crystal, symmetry, method, remark, result, observed
ZrTi2NbMoN5, R3m, r2SCAN meta-GGA, the magnetic order is undecided, largest atomic moment 0.25 μB; magnetisation 0.05 T; size of the spin polarisation at Fermi level 49 %; lead of parallel spins over the best other order 0.0 meV per magnetic atom, -
Mn13Pd7Cu, Imm2, r2SCAN meta-GGA, -, largest atomic moment 3.98 μB; magnetisation 0.15 T; size of the spin polarisation at Fermi level 6 %; lead of parallel spins over the best other order -230 meV per magnetic atom, -
Au2RuMoO6, P-1, r2SCAN+U, -, largest atomic moment 1.35 μB; magnetisation 0.00 T; size of the spin polarisation at Fermi level 3 %; lead of parallel spins over the best other order -170 meV per magnetic atom, -
Co2Al2S5, R3m, r2SCAN+rVV10, -, largest atomic moment 2.34 μB; magnetisation 0.00 T; size of the spin polarisation at Fermi level 0.00 %, -
Ni2CoTe2, R-3m, r2SCAN meta-GGA, -, largest atomic moment 1.58 μB; magnetisation 0.00 T; size of the spin polarisation at Fermi level 0.00 %, -
Nb2Fe, Cmcm, r2SCAN meta-GGA, the magnetic order is undecided, largest atomic moment 2.06 μB; magnetisation 0.00 T; size of the spin polarisation at Fermi level 0.00 %; lead of parallel spins over the best other order 0.0 meV per magnetic atom, -
ScWGe2, I4/mmm, r2SCAN meta-GGA, -, largest atomic moment 0.38 μB; magnetisation 0.00 T; size of the spin polarisation at Fermi level 0.00 %; lead of parallel spins over the best other order -6 meV per magnetic atom, -
NbTeF2, Cmcm, r2SCAN+rVV10, -, largest atomic moment 0.50 μB; magnetisation 0.00 T; lead of parallel spins over the best other order -14 meV per magnetic atom, -
Ni2WO5, C2/m, r2SCAN+U, -, largest atomic moment 1.68 μB; magnetisation 0.26 T; lead of parallel spins over the best other order -34 meV per magnetic atom, -
Na2Ti5Se8, C2/m, r2SCAN meta-GGA, -, largest atomic moment 1.47 μB; magnetisation 0.22 T; size of the spin polarisation at Fermi level 100 %; lead of parallel spins over the best other order 8 meV per magnetic atom, -
MnTiTe2, Pnnm, r2SCAN+rVV10, -, largest atomic moment 4.30 μB; magnetisation 0.00 T; size of the spin polarisation at Fermi level 0.00 %; lead of parallel spins over the best other order -99 meV per magnetic atom, -
manganese trifluoride, Pm-3m, r2SCAN meta-GGA, -, largest atomic moment 3.37 μB; magnetisation 0.83 T; size of the spin polarisation at Fermi level 100 %; lead of parallel spins over the best other order 61 meV per magnetic atom, "MnF3 (monoclinic, C2/c): ordered moment 4 μB (for Mn, 4.2 K)"
Nb2VS4, Pmma, r2SCAN+rVV10, -, largest atomic moment 2.34 μB; magnetisation 0.00 T; lead of parallel spins over the best other order -79 meV per magnetic atom, -
Fe4Ni2Pt, I4_1/amd, r2SCAN meta-GGA, -, largest atomic moment 3.12 μB; magnetisation 1.84 T; size of the spin polarisation at Fermi level 54 %; lead of parallel spins over the best other order 36 meV per magnetic atom, -
Ba2CrNb4O9, Pmmm, r2SCAN meta-GGA, -, largest atomic moment 1.75 μB; magnetisation 0.00 T; size of the spin polarisation at Fermi level 0.00 %; lead of parallel spins over the best other order -31 meV per magnetic atom, -
Hf2TiO5, Cmcm, r2SCAN+U, the magnetic order is undecided, largest atomic moment 1.30 μB; magnetisation 0.21 T; lead of parallel spins over the best other order 0.0 meV per magnetic atom, -
copper zirconate, P-1, r2SCAN meta-GGA, -, largest atomic moment 0.64 μB; magnetisation 0.00 T; lead of parallel spins over the best other order -48 meV per magnetic atom, -
GaMo3O6, Ia-3, r2SCAN+U, -, largest atomic moment 1.73 μB; magnetisation 0.00 T; lead of parallel spins over the best other order -111 meV per magnetic atom, -
Y2AgIn2, Pmc2_1, r2SCAN meta-GGA, -, largest atomic moment 0.25 μB; magnetisation 0.00 T; size of the spin polarisation at Fermi level 0.00 %; lead of parallel spins over the best other order -8 meV per magnetic atom, -
CoMoF7, P2_1/m, r2SCAN+U+rVV10, -, largest atomic moment 2.58 μB; magnetisation 0.00 T; lead of parallel spins over the best other order -5 meV per magnetic atom, -
Zr2CoN, Cmcm, r2SCAN meta-GGA, -, largest atomic moment 1.20 μB; magnetisation 0.00 T; size of the spin polarisation at Fermi level 0.00 %; lead of parallel spins over the best other order -16 meV per magnetic atom, -
K3V2O6, Cmmm, HSE06 hybrid DFT, -, largest atomic moment 0.67 μB; magnetisation 0.00 T, -
PtIr2O6, Pmn21, r2SCAN meta-GGA, the magnetic order is undecided, largest atomic moment 0.19 μB; magnetisation 0.01 T; size of the spin polarisation at Fermi level 0.00 %; lead of parallel spins over the best other order -3 meV per magnetic atom, -
RuV2O6, P21/c, r2SCAN+U, -, largest atomic moment 1.00 μB; magnetisation 0.00 T; size of the spin polarisation at Fermi level 100 %; lead of parallel spins over the best other order -81 meV per magnetic atom, -